| formula | symmetry | system | functional | result |
|---|---|---|---|---|
| cubic perovskite BaMoO3(2 1 0) surface | Pm-3m, cubic | - | r²SCAN+rVV10 | surface energy σ 1.73 J m⁻² |
| Bi2O2(TeO3) | Aem2 | (100) surface | the study of adsorption in HSE06+D4 (starting from r²SCAN's structures) | energy of adsorption of OH from the D4-corrected HSE06 hybrid functional 1.99 eV |
| HfCd7Sb16 | I222 | (001) surface | r²SCAN+rVV10 | surface energy σ 0.49 J m⁻² |
| Sr2ZnWO6 | P21/c | Na on Sr's site | the study of a defect in HSE06 (with r²SCAN's lattice and size correction) | HSE06 donor charge transition level below the conduction band minimum 3.75 eV; HSE06 defect acceptor level above the VBM 0.92 eV; deepest defect energy level above the VBM or below the CBM, whichever is closer (DFT-HSE06) 0.92 eV |
| Fe-Ga compound Fe7Ga3 | C2/m, monoclinic | (5 1 0) face | r2SCAN meta-GGA | E_vac − E_F 4.68 eV |
| Ca2Pt7AlP3 | I-4m2 | (116) surface | the study of adsorption in HSE06 (starting from r²SCAN's structures) | CO adsorption energy (HSE06) -1.647 eV |
| HfNb6Mo2 | C2/m | (310) surface | r2SCAN meta-GGA | E_ad (intact H2O, r2SCAN) -0.82 eV |
| AsSe2(0 0 1) surface | C2, monoclinic | - | r²SCAN+rVV10 | surface energy σ 0.17 J m⁻² |
| Ti2MoIr | Fm-3m | - | DFT-LDA | shear modulus 99 GPa; modulus of elasticity in tension 260 GPa |
| In32IrS31 | Cm | - | r2SCAN meta-GGA | net magnetic moment μ 0.00 Bohr magnetons per atom |
| Sc4GaS2 | Cmcm | - | r²SCAN+rVV10 | shear modulus 50 GPa; modulus of elasticity in tension 127 GPa |
| beryllium molybdenum oxide (Be35MoO36) | P3m1, trigonal | - | r²SCAN0 | computed bandgap 3.81 eV |
| Ca2V2O7 | P-1 | - | HSEsol | net magnetic moment μ 0.00 Bohr magnetons per atom |
| Y-Ga compound Y3Ga | Pm-3m, cubic | - | r2SCAN meta-GGA | net magnetic moment μ 0.41 Bohr magnetons per atom |
| strontium aluminum silicide (SrAl2Si2) | P-3m1, trigonal | - | r2SCAN meta-GGA | calculated density 2.90 g/cm3; decomposition energy ΔE_d (compound minus competing phases) -65 meV atom⁻¹; electronic DOS g(E_F) 0.08 per eV per atom |
| hexagonal terbium trihydroxide(21-30) surface | P63/m, hexagonal | - | r2SCAN meta-GGA | surface energy σ 0.44 J m⁻² |